DFT results

Formula	Space group	System	Functional	Result
TiAuIn	F-43m	temperature: 300	r²SCAN	lattice thermal conductivity κ$_{L}$ in the c direction at 300 K from the phonon BTE with the r2SCAN functional 13.18 W m-1 K-1
lanthanum samarium copper oxide (LaSmCu$_{2}$O$_{4}$)	R$\bar{3}$m	temperature: 300	r²SCAN	lattice thermal conductivity κ$_{L}$ in the c direction at 300 K from the phonon BTE with the r2SCAN functional 10.97 W m-1 K-1; r2SCAN gain in phonon thermal conductivity at 300 K with all elements monoisotopic 0.9 %
Ag2CdGeTe4	I-4	temperature: 300	r2SCAN+rVV10	lattice thermal conductivity κ$_{L}$ in the c direction at 300 K from the phonon BTE with the r2SCAN functional 0.73 W m-1 K-1
CdSbP	P4$_{1}$2$_{1}$2	temperature: 300	r²SCAN	lattice thermal conductivity κ$_{L}$ in the c direction at 300 K from the phonon BTE with the r2SCAN functional 3.73 W m-1 K-1
lanthanum oxytelluride (La$_{2}$O$_{2}$Te)	P$\bar{3}$m1	temperature: 300	r²SCAN	lattice thermal conductivity κ$_{L}$ in the c direction at 300 K from the phonon BTE with the r2SCAN functional 8.99 W m-1 K-1
GaGe$_{8}$As	R3m	temperature: 300	r²SCAN	lattice thermal conductivity κ$_{L}$ in the c direction at 300 K from the phonon BTE with the r2SCAN functional 37.80 W m-1 K-1
LaCuO2	P63/mmc	temperature: 300, grain: 1000	r²SCAN	lattice thermal conductivity κ$_{L}$ in the c direction at 300 K from the phonon BTE with the r2SCAN functional 15.80 W m-1 K-1
zinc beryllium selenide (Zn$_{3}$BeSe$_{4}$)	P$\bar{4}$3m	temperature: 300	r2SCAN+rVV10	lattice thermal conductivity κ$_{L}$ in the c direction at 300 K from the phonon BTE with the r2SCAN functional 16.45 W m-1 K-1